La4Mg7Ge6 in C2/m was studied in DFT (r2SCAN) (remark: metallic, and in good metals electrons carry most of the heat), where its ratio of bulk modulus to shear modulus equals 1.35, its speed of sound (longitudinal) equals 5.05 km/s, its transverse sound velocity equals 3.08 km/s, its mean sound velocity vm equals 3.40 km/s, its Debye temperature (ΘD) equals 352 K and its minimal lattice thermal conductivity (k_min) equals 0.75 W/m·K.
Heusler Pd2MnSn was studied in DFT (r2SCAN) (remark: metallic, and in good metals electrons carry most of the heat), where its ratio of bulk modulus to shear modulus equals 4.00, its speed of sound (longitudinal) equals 4.37 km/s, its transverse sound velocity equals 1.89 km/s, its mean sound velocity vm equals 2.14 km/s, its Debye temperature (ΘD) equals 251 K and its minimal lattice thermal conductivity (k_min) equals 0.71 W/m·K.
Within r2SCAN+U, Fe2ScSnO6 in P1, triclinic is found to have a ratio of bulk modulus to shear modulus of 2.46, a speed of sound (longitudinal) of 7.26 km/s, a transverse sound velocity of 3.73 km/s, a mean sound velocity vm of 4.18 km/s, a Debye temperature (ΘD) of 554 K and a minimal lattice thermal conductivity (k_min) of 1.6 W/m·K.
Within r2SCAN+rVV10, La4AsTe3 in Cmmm, orthorhombic (remark: metallic, and in good metals electrons carry most of the heat) is found to have a ratio of bulk modulus to shear modulus of 1.94, a speed of sound (longitudinal) of 4.03 km/s, a transverse sound velocity of 2.23 km/s, a mean sound velocity vm of 2.49 km/s, a Debye temperature (ΘD) of 231 K and a minimal lattice thermal conductivity (k_min) of 0.46 W/m·K.
Within DFT (r2SCAN), Y3Ag2Al3 in Cmcm, orthorhombic (remark: metallic, and in good metals electrons carry most of the heat) is found to have a ratio of bulk modulus to shear modulus of 1.82, a speed of sound (longitudinal) of 5.05 km/s, a transverse sound velocity of 2.84 km/s, a mean sound velocity vm of 3.16 km/s, a Debye temperature (ΘD) of 334 K and a minimal lattice thermal conductivity (k_min) of 0.75 W/m·K.
Within DFT (r2SCAN), Ti2Cu4GaAl in P4/mmm (remark: metallic, and in good metals electrons carry most of the heat) is found to have a ratio of bulk modulus to shear modulus of 2.51, a speed of sound (longitudinal) of 5.74 km/s, a transverse sound velocity of 2.93 km/s, a mean sound velocity vm of 3.28 km/s, a Debye temperature (ΘD) of 412 K and a minimal lattice thermal conductivity (k_min) of 1.1 W/m·K.
Within DFT (r2SCAN), Ti2FeIr2AuAl2 in P-4m2, tetragonal (remark: metallic, and in good metals electrons carry most of the heat) is found to have a ratio of bulk modulus to shear modulus of 3.15, a speed of sound (longitudinal) of 4.95 km/s, a transverse sound velocity of 2.34 km/s, a mean sound velocity vm of 2.63 km/s, a Debye temperature (ΘD) of 322 K and a minimal lattice thermal conductivity (k_min) of 0.90 W/m·K.
MnZr4(PO4)6 in R-3, rhombohedral was studied in r2SCAN+U, where its ratio of bulk modulus to shear modulus equals 2.19, its speed of sound (longitudinal) equals 7.00 km/s, its transverse sound velocity equals 3.73 km/s, its mean sound velocity vm equals 4.17 km/s, its Debye temperature (ΘD) equals 512 K and its minimal lattice thermal conductivity (k_min) equals 1.4 W/m·K.
CsTbS2 in R-3m was studied in r2SCAN+rVV10, where its ratio of bulk modulus to shear modulus equals 1.66, its speed of sound (longitudinal) equals 4.10 km/s, its transverse sound velocity equals 2.37 km/s, its mean sound velocity vm equals 2.63 km/s, its Debye temperature (ΘD) equals 256 K and its minimal lattice thermal conductivity (k_min) equals 0.52 W/m·K.
CaLa2O4 in Fd-3m, cubic was studied in DFT (r2SCAN), where its ratio of bulk modulus to shear modulus equals 2.59, its speed of sound (longitudinal) equals 5.46 km/s, its transverse sound velocity equals 2.76 km/s, its mean sound velocity vm equals 3.09 km/s, its Debye temperature (ΘD) equals 347 K and its minimal lattice thermal conductivity (k_min) equals 0.87 W/m·K.
Ag2Cr2O7 in C2/m, monoclinic was studied in DFT (r2SCAN), where its ratio of bulk modulus to shear modulus equals 3.35, its speed of sound (longitudinal) equals 4.05 km/s, its transverse sound velocity equals 1.87 km/s, its mean sound velocity vm equals 2.11 km/s, its Debye temperature (ΘD) equals 258 K and its minimal lattice thermal conductivity (k_min) equals 0.73 W/m·K.
Within r2SCAN+rVV10, C18H54B2P2Si4 in P-1, triclinic is found to have a ratio of bulk modulus to shear modulus of 1.74, a speed of sound (longitudinal) of 3.83 km/s, a transverse sound velocity of 2.18 km/s, a mean sound velocity vm of 2.43 km/s, a Debye temperature (ΘD) of 351 K and a minimal lattice thermal conductivity (k_min) of 1.1 W/m·K.
Within DFT (r2SCAN), CaAu2Ge2 in I4/mmm, tetragonal (remark: metallic, and in good metals electrons carry most of the heat) is found to have a ratio of bulk modulus to shear modulus of 4.48, a speed of sound (longitudinal) of 3.42 km/s, a transverse sound velocity of 1.42 km/s, a mean sound velocity vm of 1.61 km/s, a Debye temperature (ΘD) of 175 K and a minimal lattice thermal conductivity (k_min) of 0.47 W/m·K.
Within DFT (r2SCAN), YCuMo2O8 in P1, triclinic is found to have a ratio of bulk modulus to shear modulus of 2.05, a speed of sound (longitudinal) of 5.43 km/s, a transverse sound velocity of 2.95 km/s, a mean sound velocity vm of 3.29 km/s, a Debye temperature (ΘD) of 420 K and a minimal lattice thermal conductivity (k_min) of 1.2 W/m·K.
Within DFT (r2SCAN), Hf2TiRh in P4/mmm, tetragonal (remark: metallic, and in good metals electrons carry most of the heat) is found to have a ratio of bulk modulus to shear modulus of 2.28, a speed of sound (longitudinal) of 4.45 km/s, a transverse sound velocity of 2.34 km/s, a mean sound velocity vm of 2.62 km/s, a Debye temperature (ΘD) of 295 K and a minimal lattice thermal conductivity (k_min) of 0.73 W/m·K.
CaLaPd5Ga2 in P4/mmm, tetragonal was studied in DFT (r2SCAN) (remark: metallic, and in good metals electrons carry most of the heat), where its ratio of bulk modulus to shear modulus equals 2.80, its speed of sound (longitudinal) equals 4.22 km/s, its transverse sound velocity equals 2.07 km/s, its mean sound velocity vm equals 2.33 km/s, its Debye temperature (ΘD) equals 261 K and its minimal lattice thermal conductivity (k_min) equals 0.66 W/m·K.